Calculations on Rb2Li2ThO4 (C2/m, #12) with hybrid DFT (HSE06) yield a calculated VBM–CBM gap of 5.12 eV. With r2SCAN+rVV10, we obtain for Ra2Ag3CuSn2S8 (P1, #1) a Sn 5p orbital occupancy per atom of 2.0, a S 3p orbital occupancy per atom of 4.9 and a band center ε_3p − E_VBM of occupied S states of -3.37 eV. Calculations on C6H6B2O4F2 (P-1, #2) with r2SCAN + SOC yield a valence-band spin splitting Δ_v of 0.00 meV, a valence-band spin-splitting coefficient α of 0.00 eV Å, a CB spin splitting of 0.00 meV and a k-linear conduction-band spin-splitting coefficient of 0.00 eV Å. With DFT (r2SCAN), we obtain for LiGdSeS (R3m, #160) a K_0 of 45 GPa. With DFT (r2SCAN), we obtain for MgTe2O5 (Pbcn, #60) a splitting of the top two valence bands of 0.31 eV. With r2SCAN+U, we obtain for strontium hexahydroxocuprate(II) (Sr2Cu(OH)6) (P21/c, #14) a θ_CW of -0.69 K. With r2SCAN+U, we obtain for NiGeO3 (Pmma) a maximum local spin magnetic moment μ_spin within a sphere of 1.69 μB and an energy of the lowest competing magnetic order relative to the lowest altermagnetic order of -1.8 meV per magnetic atom. With DFT (r2SCAN), we obtain for ErAcO3 (Pnma) a conduction-band effective mass of 0.36 mₑ. Calculations on Cu4O3 (I41/amd, #141) with r2SCAN shifted to the HSE06 gap yield a calculated onset–gap separation (E_onset − E_gap) of 0.07 eV, an energy at which direct absorption first reaches 10 per micrometre of 2.90 eV, an optical absorption coefficient for vertical transitions at a wavelength of 589 nm of 0.00 per μm and an ideal PCE at 0.5 μm absorber thickness (direct transitions only) of 10.9 %. With r2SCAN+rVV10, we obtain for Ba5BiP2 (I4/mcm, #140) a P 3p orbital occupancy per atom of 5.0 and a band center ε_3p − E_F of occupied P states of -2.16 eV. Calculations on Rb3Cu2NiCl9 (P-3m1, #164) with r2SCAN+U yield a product of resistivity and electron mean free path along the least favourable axis of 87.4 ×10⁻¹⁶ Ω m² and a transport spin polarization P_t of 100 %. Calculations on In6SnBi4 (P-6m2, #187) with r2SCAN+rVV10 yield a ħω_p (intraband, unscreened) of 4.50 eV, a minimum unscreened ħω_p over polarizations of 3.67 eV, an energy of the lowest plasmon mode of 11.57 eV, a localised surface plasmon Q factor (−ε_1/ε_2) for 633 nm light of 0.85, an α_s (opaque sample) of 20 % and a light transmittance τ_v of a 10 nm layer of 13 %. With DFT (r2SCAN), we obtain for V4MoCr5 (P4/mmm, #123) a saturation magnetization of 0.25 T and an electron spin polarisation at ε_F of -62 %. Calculations on LaGa3(BO3)4 (R32) with DFT (r2SCAN) yield a band gap pressure coefficient of 37.2 meV/GPa, a calculated volume deformation potential of the band gap a_V of -6.63 eV, a calculated derivative of the smallest direct gap with respect to ln V of -6.41 eV and a bulk modulus B of 178 GPa. Calculations on SrTa4S8 (P-1, #2) with r2SCAN+rVV10 yield an elastic modulus c11 of 195 GPa, an elastic modulus c12 of 57.9 GPa, an elastic modulus c13 of 17.9 GPa, an elastic modulus c22 of 193 GPa, an elastic modulus c23 of 17.1 GPa and an elastic modulus c33 of 78.9 GPa. With DFT (r2SCAN), we obtain for MgZnSn (F-43m) an elastic modulus c11 of 88.8 GPa, an elastic modulus c12 of 41.4 GPa and an elastic modulus c44 of 35.9 GPa.